Crystal; Symmetry; System; Functional; Remark; Result; experiment
gas-phase SiH₃⁺ formation via e⁻ + Si(SiH₃)₂ → Si(SiH₃) + SiH₃⁺ + 2e⁻; -; -; PBE0-D3(BJ)//ωB97X-D3(BJ); not checked against measurements; thermochemical threshold at 0 K 10.87 eV; -
AlN (wurtzite), In content 8.33% of all cation sites, adjacent basal planes filled in turn by In; -; no external stress, supercell composition Al₄₄In₄N₄₈; HSE06; the same calculation in r2SCAN+rVV10 missed its lab check; thickness-mode electromechanical coupling coefficient kt² 6.2 %; -
SiClCH₃ on Si-terminated Mo₃Si(110); -; -; rev-vdW-DF2; -; "net Bader charge of the adsorbate -0.15 e; adsorption-induced work function shift Δφ for a surface area of 1.35 nm² per adsorbate -0.23 eV; largest harmonic frequency of the adsorbed species 3038 cm^-1"; -
gas-phase reaction BHCl2 → BCl + HCl; -; -; PBE0-D3(BJ); "the same calculation in ωB97M-V missed its lab check on main-group barriers; the saddle lies below the separated products"; "ΔH‡ at 298 K for one step 352.4 kJ mol⁻¹; single-step activation entropy at 298 K and 1 bar 17 J/(mol K)"; -
product complex of the gas-phase protolysis MoCp(CO)2(NO) + HCl → MoCl(CO)2(NO) + CpH; -; spin singlet; ωB97X-D3(BJ); -; "length of the Mo–C bond that is cleaved in the reaction 2.44 Å; molybdenum-carbon bond order from Mayer analysis for the bond that the reaction breaks 0.79; length of the H–Cl bond that is cleaved in the reaction 4.93 Å; hydrogen-chlorine bond order from Mayer analysis for the bond that the reaction breaks 0.00; Mo–Cl distance (bond formed in the reaction) 2.39 Å; Mo-Cl MBO (bond formed on reaction) 0.83"; -
isolated slab with 8 metal-atom layers built from bulk P42/nmc ZrO₂ in the (001) orientation; -; pristine surface, indexed using lattice parameters 3.6, 3.6 and 5.2 Å; r2SCAN+rVV10; "not checked against measurements; the k-mesh can miss a band edge"; "average ionization potential of the two surfaces 7.60 eV; electron affinity averaged over both surfaces 3.69 eV; calculated band gap (counting any surface states) 3.91 eV"; -
acetone adsorbed on bare Co(0001); -; not dissociated, surface concentration 1.19E14 cm-2; rev-vdW-DF2; the same calculation in r2SCAN+rVV10 missed its lab check; adsorption energy, defined as E(adsorbate/surface) − E(surface) − E(free adsorbate) -0.90 eV; -
AlN; P63mc; Fe on Al's site at the prismatic stacking fault on (11-20), with a shift of 1/2[1-101], charge 0; PBEsol on r2SCAN geometries; not checked against measurements; ΔE_seg (site adjacent to the fault plane, nearest position, negative = segregation favored) -0.176 eV; -
Mo at the Σ3 (111)[1-10] symmetric tilt grain boundary (coherent twin) in fcc Cu; -; 1.51 solute atoms per nm²; r²SCAN; "this method missed its lab check; the solute's site lies off the boundary plane"; segregation energy at the most stable site, relative to the most stable site in bulk Cu (negative = bound) -0.02 eV; -
ZnSe; F4̄3m; extrinsic-type stacking fault on the (111) plane; HSE06 on r2SCAN geometries; not checked against measurements; fault energy per unit area 12.8 mJ/m²; -
interstitial Te inside the layer in free-standing monolayer 2H-WTe2; -; -; r2SCAN+rVV10; "the same atoms are lower as another defect; such values missed their lab check"; "(+1/0) CTL above the VBM 0.35 eV; (+1/0) CTL below the CBM 0.83 eV; defect level ε(+1/0) with respect to the vacuum level -4.53 eV; (0/-1) CTL above the VBM 1.14 eV; (0/-1) CTL below the CBM 0.03 eV; defect level ε(0/-1) with respect to the vacuum level -3.73 eV"; -
isolated neutral H–Li atom pair; -; pair energy minus the sum of the isolated-atom energies, lowest state found; scalar-relativistic MP2; "not checked against measurements; less sure, as one determinant describes the pair poorly"; "two-body interaction energy at 0.25 Å separation 65.25 eV; two-body interaction energy at 0.3 Å separation 47.95 eV; two-body interaction energy at 0.35 Å separation 36.90 eV; two-body interaction energy at 0.4 Å separation 29.30 eV; two-body interaction energy at 0.45 Å separation 23.68 eV"; -
hydroxylated m-HfO₂(1̄11) (2.3 terminal OH and 2.3 μ-OH per nm²); -; band of the O-H stretch of hydrogen-bonded OH bonded to two Hf (3 modes per cell), slab model with a cell area of 1.3 nm²; r2SCAN+rVV10; such values missed their lab check in r2SCAN+rVV10; "lowest harmonic frequency in the band 3112 cm^-1; harmonic vibrational frequency of the band's highest mode 3117 cm^-1"; -
β-Si₃N₄(0001) slab whose surface carries 6.0 F atoms and 6.0 NH species per nm²; -; reaction Si* + F* + Hhfac(g) → Si(hfac)* + HF(g) at a top Si atom (originally bonded to 3 N and 1 F), in-plane supercell area: 1.50 nm2; HSE06-D3(BJ)//r2SCAN+rVV10; not checked against measurements; ligand-uptake reaction energy 0.63 eV; -
reaction HMe-amd* → Me-amd* + H* on Si-terminated IrSi(011) (axes b < a < c); -; HMe-amd: N,N'-dimethylacetamidine, Me-amd: N,N'-dimethylacetamidinate; RPBE//rev-vdW-DF2; not checked against measurements; energy of reaction with all species adsorbed separately -0.15 eV; -
fluorite-type NiSi₂; -; Pt substituting for Ni (Pt(Ni)); r²SCAN; not checked against measurements; elastic dipole P, with Pij = P δij (positive for expansion of the host) 9.7 eV; -
asymmetric 48.2° grain boundary (5 -7 1)/(-1 -1 1) (Σ15) in L12 Zr3Al; -; -; PBEsol; not checked against measurements; GB energy 0.9 J/m2; -
aqueous wet-etch step in which water breaks the Ge-H bond of the germanium model cluster Ge(GeH₃)₂(OH)-H; -; direct mechanism in pure water, no adduct, 3 extra explicit H2O; r2SCAN-D4/SMD//B3LYP-D4; this method missed its lab check; "G(reactant complex) − G(separated reactants) at 25 °C 9.5 kJ mol⁻¹; free energy change at 25 °C from the separate reactants to the transition state for Ge-O bond making, Ge-H bond breaking and 3 H transfers 134.7 kJ mol⁻¹; relative Gibbs energy of the post-reaction complex (25 °C, separated reactants as zero) -7.1 kJ mol⁻¹"; -
a 3-layer stack of H-MoTe2 in AbA CaC AbA stacking; -; sites lettered from the bottom, anions in capitals, doped by two symmetric gates, carriers at 300 K, atoms held fixed; LDA; not checked against measurements; "share of the conduction electrons in layer 1 from the bottom at n2D = 1×10¹³ cm⁻² 0.24; share of the conduction electrons in layer 2 from the bottom at n2D = 1×10¹³ cm⁻² 0.53; share of the conduction electrons in layer 3 from the bottom at n2D = 1×10¹³ cm⁻² 0.24; share of the conduction electrons in layer 1 from the bottom at n2D = 3×10¹³ cm⁻² 0.26; share of the conduction electrons in layer 2 from the bottom at n2D = 3×10¹³ cm⁻² 0.49; share of the conduction electrons in layer 3 from the bottom at n2D = 3×10¹³ cm⁻² 0.26"; -
full-Heusler LuPd₂Sn; -; relaxed using the r2SCAN functional; PBEsol + Boltzmann transport with a constant relaxation time; the same calculation in r2SCAN missed its lab check on Hall coefficients for a constant mean free path; ordinary Hall coefficient for ωcτ ≪ 1 at 295 K (RH < 0 for electrons) 3.59 ×10⁻¹⁰ m³/C; -
PtSi; Pnma; (010)-oriented surface, axes: 5.7 × 3.6 × 6.0 Å; optB88-vdW//rev-vdW-DF2; not checked against measurements; electron work function 5.13 eV; PtSi (Pnma): work function = 5.4 eV (300 K)
an isolated pair of neutral Ar and Cd atoms; -; lowest electronic state found, positive if the Cd end is positive; scalar-relativistic r2SCAN; -; "net electric dipole at a pair distance of 1.3 Å -3.64 D; net electric dipole at a pair distance of 1.4 Å -4.09 D; net electric dipole at a pair distance of 1.5 Å -4.36 D; net electric dipole at a pair distance of 1.6 Å -4.46 D; net electric dipole at a pair distance of 1.8 Å -4.29 D; net electric dipole at a pair distance of 2 Å -3.79 D"; -
non-crystalline In-Zn oxide of metal composition In:Zn = 2:1; -; "Zn atom (bonded to 4 O; 2.68 Å from the defect) at interstitial H (charge +1; as a hydroxyl; nearest metals Zn at 2.7 Å, In at 2.7 Å, In at 2.9 Å, Zn at 3.0 Å and In at 3.2 Å)"; LAK on r2SCAN geometries; "such values missed their lab check; a learned potential made the glass"; ⁶⁷Zn quadrupolar coupling constant C_Q 29.4 MHz; -
the gas-phase reaction Ni(dmamp)2 + H2 → NiH(dmamp) + Hdmamp; -; dmamp: 1-dimethylamino-2-methyl-2-propoxo; ωB97M-V//PBE0-D3(BJ); "not checked against measurements; a ground state's spin is unsure"; "ΔH_rxn at 298 K 156.6 kJ mol⁻¹; reaction free energy at 298 K and 1 bar 118 kJ mol⁻¹; reaction free energy at 500 K and 1 bar 93 kJ mol⁻¹; reaction free energy at 700 K and 1 bar 68 kJ mol⁻¹"; -